Relaxed structures from a DFT study of Sn on Zn's site at the threading edge (a-type) dislocation in ZnO (P63mc)

They can include metastable forms and reference structures, such as a clean host or a free molecule. Learned potentials proposed many of the starting structures, and made any amorphous part.

The defect in the dipole's cell (O340SnZn339), relaxed in r2SCAN:
680
Lattice="27.3351 0 0 1.646 28.0585 -0.0001 0 0 10.4225" pbc="T T T"
Zn 6.1 14.903 0
Zn 9.227 14.899 0.002
Zn 4.515 17.697 0.005
Zn 7.658 17.745 0.014
Zn 10.798 17.697 0.007
Zn 2.838 20.473 0.004
Zn 6.039 20.523 0.017
Zn 9.264 20.526 0.018
Zn 12.458 20.483 0.008
Zn 4.249 23.25 0.008
Zn 7.644 23.294 0.037
Zn 11.028 23.273 0.011
Zn 2.5 25.856 0.001
Zn 12.752 25.932 0.002
Zn 5.919 25.995 0.009
Zn 9.364 26.021 0.01
Zn 21.34 19.69 0.166
O 3.358 8.869 1.948
O 9.132 9.23 1.938
O 6.194 9.257 1.932
O 4.573 11.988 1.943
O 10.751 11.972 1.947
O 24.364 14.239 1.948
O 27.357 14.509 1.95
O 22.811 17.016 1.94
O 19.841 17.063 1.947
O 25.763 17.327 1.945
O 18.58 20.195 1.949
O 24.071 20.157 1.941
O 19.632 0.182 1.981
O 23.008 0.203 1.98
O 16.257 0.263 1.981
O 26.436 0.331 1.98
O 2.555 0.515 1.985
O 12.834 0.45 1.984
O 9.407 0.64 1.992
O 5.999 0.657 1.994
O 17.958 2.93 1.975
O 21.321 2.897 1.974
O 24.7 2.946 1.974
O 14.576 3.044 1.977
O 0.789 3.079 1.975
O 4.249 3.282 1.983
O 11.146 3.25 1.983
O 7.698 3.457 1.998
O 19.663 5.645 1.969
O 22.991 5.645 1.968
O 16.333 5.719 1.969
O 26.341 5.722 1.967
O 2.403 5.883 1.968
O 12.968 5.869 1.971
O 5.868 6.188 1.984
O 9.524 6.152 1.984
O 21.326 8.444 1.962
O 18.147 8.499 1.961
O 24.51 8.491 1.96
O 15.016 8.645 1.959
O 27.652 8.639 1.956
O 11.975 8.855 1.953
O 19.775 11.311 1.958
O 22.875 11.302 1.956
O 25.948 11.444 1.954
O 16.71 11.464 1.957
O 1.624 11.686 1.95
O 13.699 11.688 1.954
O 7.67 12.115 1.951
O 21.322 14.131 1.951
O 18.288 14.273 1.952
O 15.294 14.526 1.954
O 3.013 14.762 1.953
O 12.303 14.758 1.956
O 6.097 14.913 1.961
O 9.231 14.91 1.962
O 16.883 17.361 1.951
O 1.434 17.562 1.957
O 13.874 17.57 1.961
O 4.516 17.703 1.967
O 10.799 17.704 1.97
O 7.659 17.755 1.978
O 21.354 20.007 2.003
O 27.062 20.347 1.953
O 15.566 20.369 1.959
O 2.849 20.472 1.97
O 6.043 20.524 1.987
O 9.261 20.529 1.988
O 12.448 20.484 1.974
O 21.271 22.742 1.997
O 17.786 22.933 1.982
O 24.762 22.879 1.981
O 14.37 23.138 1.981
O 28.213 23.088 1.977
O 4.261 23.231 1.991
O 11.018 23.258 1.994
O 19.594 25.537 1.987
O 22.962 25.511 1.987
O 26.391 25.642 1.982
O 16.167 25.721 1.984
O 2.508 25.828 1.988
O 12.744 25.912 1.992
O 5.93 25.97 2.001
O 9.355 25.999 2.003
O 7.645 23.28 2.052
Zn 23.035 21.805 2.539
Zn 19.49 21.893 2.55
Zn 5.932 22.391 2.523
Zn 9.357 22.396 2.525
Zn 7.648 25.206 2.529
Zn 16.242 2.147 2.595
Zn 19.632 2.061 2.595
Zn 23.02 2.084 2.594
Zn 26.44 2.215 2.594
Zn 12.818 2.34 2.595
Zn 2.56 2.407 2.594
Zn 9.382 2.542 2.597
Zn 6.009 2.561 2.599
Zn 17.982 4.802 2.595
Zn 21.327 4.769 2.595
Zn 24.681 4.82 2.593
Zn 14.62 4.919 2.593
Zn 0.736 4.954 2.591
Zn 11.198 5.126 2.596
Zn 4.188 5.159 2.596
Zn 7.694 5.366 2.6
Zn 19.721 7.508 2.599
Zn 22.931 7.509 2.598
Zn 16.537 7.575 2.598
Zn 26.126 7.578 2.596
Zn 1.921 7.703 2.593
Zn 13.42 7.695 2.595
Zn 4.934 7.895 2.592
Zn 10.401 7.874 2.595
Zn 21.323 10.298 2.601
Zn 24.458 10.344 2.598
Zn 18.193 10.352 2.6
Zn 15.124 10.498 2.596
Zn 27.539 10.49 2.594
Zn 3.214 10.716 2.586
Zn 12.116 10.704 2.589
Zn 6.154 11.082 2.603
Zn 9.171 11.059 2.605
Zn 22.879 13.144 2.597
Zn 19.759 13.154 2.599
Zn 16.702 13.313 2.593
Zn 25.954 13.291 2.591
Zn 1.611 13.538 2.587
Zn 13.711 13.542 2.59
Zn 4.601 13.825 2.6
Zn 10.719 13.81 2.602
Zn 7.663 13.947 2.61
Zn 21.312 15.958 2.599
Zn 18.256 16.114 2.591
Zn 24.397 16.076 2.587
Zn 15.3 16.381 2.592
Zn 27.352 16.363 2.588
Zn 3.018 16.608 2.599
Zn 12.294 16.604 2.601
Zn 6.099 16.756 2.611
Zn 9.217 16.753 2.611
Zn 22.787 18.831 2.595
Zn 19.882 18.888 2.603
Zn 17.009 19.215 2.59
Zn 25.636 19.178 2.585
Zn 1.319 19.415 2.595
Zn 13.978 19.424 2.598
Zn 4.448 19.552 2.603
Zn 7.653 19.604 2.618
Zn 10.854 19.553 2.606
Zn 16.04 22.191 2.573
Zn 26.524 22.156 2.565
Zn 2.586 22.322 2.589
Zn 12.681 22.336 2.594
Zn 21.273 24.625 2.592
Zn 24.703 24.747 2.588
Zn 17.84 24.806 2.59
Zn 14.417 25.013 2.597
Zn 28.153 24.96 2.594
Zn 4.241 25.11 2.606
Zn 11.039 25.135 2.61
Zn 19.574 27.425 2.595
Zn 22.969 27.397 2.595
Zn 26.394 27.526 2.595
Zn 16.151 27.608 2.595
Zn 2.511 27.716 2.596
Zn 12.729 27.804 2.599
Zn 5.949 27.871 2.599
Zn 9.348 27.898 2.603
Zn 7.654 8.378 2.775
O 4.918 7.896 4.547
O 6.175 11.035 4.55
O 24.408 16.056 4.545
O 19.86 18.838 4.545
O 22.79 18.792 4.535
O 19.632 2.076 4.583
O 23.021 2.102 4.582
O 16.242 2.162 4.584
O 26.441 2.238 4.581
O 2.56 2.43 4.585
O 12.816 2.356 4.587
O 9.385 2.545 4.593
O 6.005 2.563 4.594
O 17.983 4.814 4.576
O 21.327 4.783 4.575
O 24.679 4.837 4.574
O 14.622 4.932 4.577
O 0.734 4.975 4.574
O 11.195 5.143 4.585
O 4.192 5.178 4.583
O 7.697 5.327 4.602
O 19.722 7.513 4.566
O 22.93 7.515 4.565
O 16.54 7.577 4.564
O 26.122 7.583 4.561
O 1.915 7.707 4.554
O 13.424 7.695 4.559
O 10.41 7.873 4.552
O 7.647 8.061 4.61
O 18.189 10.347 4.563
O 21.322 10.296 4.564
O 24.461 10.341 4.561
O 15.117 10.489 4.561
O 27.545 10.483 4.558
O 3.221 10.718 4.552
O 12.107 10.702 4.557
O 9.148 11.007 4.554
O 19.753 13.144 4.559
O 22.883 13.136 4.558
O 16.688 13.298 4.558
O 25.966 13.279 4.554
O 1.623 13.53 4.556
O 13.699 13.531 4.56
O 4.618 13.807 4.559
O 10.701 13.789 4.562
O 7.663 13.927 4.564
O 21.311 15.94 4.552
O 18.242 16.09 4.551
O 15.296 16.369 4.561
O 27.354 16.353 4.557
O 3.024 16.593 4.565
O 12.288 16.589 4.568
O 6.103 16.75 4.575
O 9.212 16.746 4.576
O 17.017 19.206 4.56
O 25.621 19.172 4.553
O 1.315 19.402 4.569
O 13.98 19.41 4.573
O 4.442 19.543 4.579
O 10.859 19.544 4.582
O 7.652 19.615 4.597
O 19.452 21.915 4.591
O 23.091 21.854 4.592
O 16.024 22.191 4.582
O 26.545 22.16 4.577
O 2.593 22.322 4.585
O 12.675 22.334 4.589
O 5.923 22.384 4.58
O 9.365 22.388 4.581
O 21.272 24.607 4.603
O 17.834 24.821 4.591
O 24.71 24.77 4.59
O 14.41 25.024 4.591
O 28.16 24.977 4.588
O 4.251 25.114 4.601
O 11.027 25.136 4.604
O 7.647 25.206 4.596
O 19.573 27.433 4.591
O 22.969 27.406 4.591
O 26.398 27.549 4.587
O 16.147 27.625 4.589
O 2.516 27.736 4.588
O 12.723 27.813 4.593
O 5.951 27.884 4.594
O 9.344 27.908 4.596
Zn 5.92 6.235 5.147
Zn 19.632 0.196 5.204
Zn 23.005 0.22 5.201
Zn 16.259 0.279 5.201
Zn 26.431 0.361 5.201
Zn 12.838 0.475 5.202
Zn 2.544 0.561 5.205
Zn 5.998 0.689 5.212
Zn 9.419 0.67 5.207
Zn 17.958 2.943 5.199
Zn 21.321 2.911 5.199
Zn 24.698 2.965 5.196
Zn 0.787 3.108 5.194
Zn 14.576 3.061 5.195
Zn 4.253 3.315 5.194
Zn 11.146 3.275 5.194
Zn 7.699 3.447 5.198
Zn 19.662 5.649 5.194
Zn 16.328 5.721 5.188
Zn 22.991 5.651 5.193
Zn 26.345 5.729 5.185
Zn 2.422 5.893 5.168
Zn 12.953 5.873 5.174
Zn 9.483 6.183 5.153
Zn 21.325 8.438 5.2
Zn 18.147 8.49 5.199
Zn 24.509 8.484 5.198
Zn 15.019 8.632 5.197
Zn 27.649 8.627 5.194
Zn 11.985 8.846 5.194
Zn 3.346 8.864 5.191
Zn 6.202 9.217 5.203
Zn 9.114 9.183 5.209
Zn 19.772 11.296 5.206
Zn 22.878 11.288 5.205
Zn 16.703 11.447 5.201
Zn 25.955 11.429 5.199
Zn 1.626 11.675 5.194
Zn 13.696 11.674 5.197
Zn 10.738 11.946 5.199
Zn 4.583 11.966 5.197
Zn 7.67 12.097 5.209
Zn 21.321 14.105 5.209
Zn 18.273 14.248 5.203
Zn 24.378 14.217 5.201
Zn 15.284 14.513 5.196
Zn 27.366 14.498 5.193
Zn 3.021 14.743 5.202
Zn 12.293 14.737 5.204
Zn 6.099 14.9 5.212
Zn 9.228 14.896 5.213
Zn 19.82 17.007 5.209
Zn 22.829 16.968 5.205
Zn 25.764 17.325 5.191
Zn 16.879 17.354 5.195
Zn 1.431 17.548 5.205
Zn 13.875 17.555 5.208
Zn 4.506 17.681 5.218
Zn 7.658 17.736 5.222
Zn 10.807 17.681 5.22
Zn 18.589 20.191 5.202
Zn 24.049 20.153 5.198
Zn 27.046 20.345 5.203
Zn 15.578 20.365 5.207
Zn 2.824 20.466 5.218
Zn 6.011 20.461 5.244
Zn 9.291 20.465 5.245
Zn 12.471 20.476 5.221
Zn 21.277 22.702 5.208
Zn 17.791 22.947 5.206
Zn 24.761 22.897 5.206
Zn 28.19 23.105 5.207
Zn 14.393 23.152 5.21
Zn 4.185 23.258 5.238
Sn 7.643 23.279 5.209
Zn 11.092 23.282 5.241
Zn 19.599 25.539 5.204
Zn 22.957 25.514 5.204
Zn 16.172 25.741 5.205
Zn 26.385 25.666 5.205
Zn 2.488 25.863 5.21
Zn 12.763 25.939 5.211
Zn 5.87 26.049 5.237
Zn 9.413 26.074 5.239
Zn 21.34 19.692 5.378
O 6.194 9.258 7.144
O 19.632 0.182 7.193
O 23.009 0.203 7.191
O 16.256 0.263 7.193
O 26.438 0.329 7.191
O 12.832 0.448 7.195
O 2.559 0.509 7.195
O 9.404 0.635 7.202
O 5.999 0.654 7.207
O 17.958 2.929 7.187
O 21.322 2.897 7.186
O 24.701 2.945 7.185
O 14.575 3.043 7.188
O 0.791 3.077 7.187
O 11.145 3.248 7.195
O 4.249 3.28 7.195
O 7.698 3.455 7.21
O 19.663 5.645 7.18
O 22.991 5.645 7.18
O 16.332 5.719 7.181
O 26.341 5.721 7.179
O 2.403 5.883 7.179
O 12.968 5.869 7.182
O 5.868 6.187 7.196
O 9.524 6.152 7.195
O 21.326 8.444 7.173
O 18.147 8.499 7.173
O 24.51 8.491 7.171
O 15.015 8.645 7.171
O 27.653 8.639 7.168
O 3.358 8.869 7.16
O 11.974 8.855 7.164
O 9.132 9.231 7.15
O 19.775 11.311 7.169
O 22.875 11.302 7.168
O 25.948 11.444 7.165
O 16.71 11.464 7.168
O 1.624 11.687 7.162
O 13.698 11.688 7.166
O 4.573 11.99 7.155
O 10.75 11.973 7.158
O 7.67 12.117 7.162
O 21.322 14.131 7.163
O 24.365 14.239 7.159
O 18.288 14.274 7.163
O 15.293 14.527 7.166
O 27.358 14.51 7.161
O 3.015 14.765 7.165
O 12.301 14.761 7.168
O 6.098 14.917 7.172
O 9.23 14.915 7.173
O 22.812 17.016 7.152
O 19.841 17.063 7.159
O 25.764 17.327 7.157
O 16.882 17.361 7.163
O 1.437 17.563 7.169
O 13.871 17.572 7.173
O 4.519 17.709 7.18
O 10.795 17.71 7.182
O 7.659 17.764 7.184
O 21.354 20.007 7.215
O 18.58 20.195 7.16
O 24.072 20.157 7.152
O 27.064 20.348 7.165
O 15.564 20.37 7.171
O 2.853 20.474 7.182
O 12.444 20.486 7.186
O 6.045 20.551 7.201
O 9.259 20.555 7.203
O 21.271 22.741 7.209
O 17.784 22.933 7.194
O 24.763 22.879 7.193
O 14.365 23.139 7.193
O 28.217 23.088 7.189
O 4.278 23.225 7.207
O 7.645 23.283 7.247
O 11.001 23.252 7.21
O 19.593 25.536 7.199
O 22.962 25.51 7.198
O 26.393 25.642 7.194
O 16.164 25.72 7.196
O 2.514 25.824 7.195
O 12.738 25.908 7.199
O 5.948 25.958 7.212
O 9.337 25.987 7.214
Zn 16.242 2.147 7.806
Zn 19.632 2.061 7.807
Zn 23.021 2.084 7.806
Zn 26.441 2.213 7.806
Zn 12.817 2.338 7.807
Zn 2.561 2.403 7.808
Zn 9.381 2.539 7.811
Zn 6.009 2.56 7.813
Zn 17.981 4.802 7.806
Zn 21.327 4.769 7.806
Zn 24.682 4.819 7.805
Zn 14.619 4.918 7.805
Zn 0.737 4.953 7.803
Zn 11.197 5.125 7.808
Zn 4.188 5.158 7.808
Zn 7.694 5.365 7.812
Zn 19.721 7.508 7.81
Zn 22.932 7.508 7.81
Zn 16.537 7.575 7.81
Zn 26.126 7.577 7.808
Zn 1.921 7.703 7.804
Zn 13.419 7.695 7.807
Zn 4.934 7.894 7.803
Zn 10.4 7.874 7.806
Zn 21.323 10.298 7.812
Zn 24.458 10.344 7.81
Zn 18.193 10.352 7.812
Zn 15.124 10.498 7.808
Zn 27.54 10.491 7.805
Zn 3.214 10.717 7.797
Zn 12.115 10.705 7.8
Zn 6.154 11.082 7.815
Zn 9.171 11.06 7.817
Zn 22.879 13.145 7.809
Zn 19.758 13.154 7.81
Zn 16.701 13.314 7.805
Zn 25.955 13.292 7.802
Zn 1.613 13.54 7.799
Zn 13.71 13.543 7.802
Zn 4.603 13.826 7.812
Zn 10.717 13.812 7.813
Zn 7.663 13.949 7.822
Zn 21.312 15.958 7.81
Zn 18.255 16.114 7.802
Zn 24.398 16.076 7.799
Zn 15.299 16.382 7.803
Zn 27.354 16.363 7.8
Zn 3.022 16.611 7.813
Zn 12.291 16.607 7.815
Zn 6.103 16.76 7.824
Zn 9.213 16.757 7.825
Zn 22.788 18.831 7.806
Zn 19.882 18.888 7.814
Zn 17.008 19.216 7.801
Zn 25.637 19.178 7.797
Zn 1.321 19.417 7.808
Zn 13.976 19.425 7.811
Zn 4.451 19.556 7.824
Zn 7.653 19.611 7.835
Zn 10.85 19.557 7.827
Zn 23.036 21.805 7.752
Zn 19.489 21.894 7.762
Zn 16.037 22.192 7.787
Zn 26.526 22.156 7.779
Zn 2.588 22.323 7.81
Zn 12.679 22.337 7.815
Zn 21.273 24.625 7.803
Zn 24.704 24.747 7.8
Zn 17.838 24.806 7.802
Zn 14.414 25.014 7.81
Zn 28.156 24.96 7.807
Zn 4.246 25.109 7.826
Zn 11.034 25.135 7.831
Zn 19.574 27.425 7.806
Zn 22.969 27.396 7.806
Zn 26.395 27.526 7.806
Zn 16.15 27.608 7.807
Zn 2.512 27.712 7.811
Zn 12.727 27.8 7.813
Zn 5.951 27.868 7.821
Zn 9.347 27.895 7.825
Zn 5.908 22.379 7.889
Zn 9.38 22.384 7.891
Zn 7.648 25.228 7.889
Zn 7.654 8.378 7.986
O 22.792 18.792 9.747
O 19.632 2.075 9.795
O 23.021 2.101 9.793
O 16.241 2.162 9.795
O 26.442 2.236 9.792
O 2.563 2.42 9.798
O 12.815 2.354 9.798
O 9.383 2.535 9.806
O 6.005 2.555 9.807
O 17.983 4.814 9.787
O 21.327 4.783 9.786
O 24.68 4.836 9.785
O 14.621 4.932 9.788
O 0.735 4.971 9.785
O 11.193 5.139 9.796
O 4.192 5.175 9.795
O 7.697 5.323 9.814
O 19.722 7.513 9.777
O 22.93 7.515 9.777
O 16.539 7.577 9.775
O 26.122 7.582 9.772
O 1.916 7.706 9.766
O 13.423 7.694 9.77
O 4.918 7.894 9.758
O 10.41 7.872 9.763
O 7.647 8.059 9.82
O 18.189 10.348 9.775
O 21.322 10.296 9.775
O 24.461 10.341 9.772
O 15.117 10.489 9.773
O 27.546 10.484 9.769
O 3.221 10.718 9.763
O 12.107 10.703 9.768
O 6.175 11.035 9.761
O 9.148 11.007 9.765
O 19.753 13.145 9.771
O 22.884 13.136 9.769
O 16.687 13.299 9.769
O 25.968 13.28 9.766
O 1.625 13.533 9.768
O 13.696 13.534 9.772
O 4.619 13.808 9.77
O 10.7 13.79 9.773
O 7.663 13.928 9.775
O 21.311 15.94 9.764
O 18.24 16.09 9.762
O 24.41 16.057 9.757
O 15.292 16.372 9.773
O 27.358 16.355 9.768
O 3.031 16.601 9.778
O 12.281 16.596 9.781
O 9.21 16.748 9.788
O 6.106 16.752 9.786
O 19.858 18.838 9.756
O 17.014 19.208 9.772
O 25.625 19.174 9.765
O 1.323 19.407 9.781
O 13.972 19.415 9.785
O 4.461 19.559 9.795
O 7.653 19.61 9.803
O 10.84 19.559 9.797
O 19.45 21.916 9.803
O 23.093 21.854 9.803
O 16.016 22.194 9.794
O 26.553 22.164 9.79
O 2.613 22.331 9.8
O 12.656 22.342 9.803
O 21.272 24.607 9.815
O 17.833 24.821 9.802
O 24.712 24.77 9.801
O 14.407 25.025 9.802
O 28.164 24.978 9.8
O 4.253 25.118 9.811
O 11.025 25.14 9.813
O 19.573 27.433 9.803
O 22.969 27.406 9.802
O 26.399 27.548 9.798
O 16.146 27.624 9.8
O 2.517 27.732 9.8
O 12.723 27.809 9.805
O 5.953 27.864 9.809
O 9.341 27.889 9.812
O 5.974 22.414 9.851
O 9.315 22.418 9.853
O 7.648 25.169 9.854
Zn 19.632 0.195 10.415
Zn 23.006 0.22 10.412
Zn 16.258 0.278 10.412
Zn 26.434 0.358 10.412
Zn 2.553 0.543 10.416
Zn 12.835 0.472 10.413
Zn 5.997 0.675 10.42
Zn 9.41 0.654 10.418
Zn 17.957 2.943 10.41
Zn 21.321 2.911 10.41
Zn 24.7 2.964 10.407
Zn 0.79 3.103 10.404
Zn 14.574 3.06 10.406
Zn 4.253 3.31 10.405
Zn 11.143 3.27 10.405
Zn 7.698 3.442 10.409
Zn 19.662 5.649 10.405
Zn 16.327 5.721 10.399
Zn 22.992 5.651 10.404
Zn 26.347 5.727 10.396
Zn 2.423 5.891 10.379
Zn 12.951 5.872 10.385
Zn 5.919 6.233 10.358
Zn 9.483 6.182 10.364
Zn 21.325 8.438 10.411
Zn 18.147 8.49 10.411
Zn 24.51 8.484 10.409
Zn 15.018 8.632 10.408
Zn 27.65 8.627 10.405
Zn 11.985 8.847 10.405
Zn 3.346 8.864 10.402
Zn 6.202 9.216 10.414
Zn 9.114 9.182 10.419
Zn 19.771 11.297 10.417
Zn 22.879 11.288 10.416
Zn 16.702 11.448 10.412
Zn 25.955 11.43 10.41
Zn 1.627 11.676 10.404
Zn 13.695 11.676 10.408
Zn 10.737 11.947 10.41
Zn 4.584 11.968 10.408
Zn 7.67 12.097 10.42
Zn 21.321 14.105 10.42
Zn 18.272 14.248 10.414
Zn 24.379 14.217 10.412
Zn 15.283 14.515 10.407
Zn 27.367 14.5 10.404
Zn 3.024 14.749 10.412
Zn 12.291 14.742 10.414
Zn 19.819 17.006 10.42
Zn 22.83 16.967 10.416
Zn 25.767 17.326 10.402
Zn 16.877 17.355 10.406
Zn 1.436 17.552 10.416
Zn 13.871 17.559 10.419
Zn 18.588 20.191 10.413
Zn 24.051 20.153 10.409
Zn 27.051 20.347 10.414
Zn 15.572 20.366 10.418
Zn 21.277 22.702 10.418
Zn 17.787 22.947 10.416
Zn 24.765 22.897 10.416
Zn 28.206 23.106 10.417
Zn 14.377 23.152 10.42
Zn 19.598 25.539 10.415
Zn 22.958 25.513 10.415
Zn 16.169 25.739 10.416
Zn 26.389 25.665 10.415
